Calculated properties

r2SCAN+rVV10 predicts that AsCsKLi4P (space group Pmm2) (lattice fixed to that of CsRbLi4AsP) has a computed band gap of 1.0 eV.